Simulation summary

r2SCAN run on Ba3Fe2Sn7 in Cmmm finished: occupation n_5p per Sn atom = 3.0, DOS-weighted average of E − E_F over occupied Sn 5p states = -2.19 eV
r2SCAN+rVV10 run on C5H3NOS in P21/c finished: occupation n_2p per C atom = 2.6, carbon 2p band centre (filled states only, valence band top at zero) = -5.22 eV, occupation n_1s per H atom = 0.6, hydrogen 1s band centre (filled states only, valence band top at zero) = -7.22 eV, occupation n_2p per O atom = 4.7, oxygen 2p band centre (filled states only, valence band top at zero) = -5.10 eV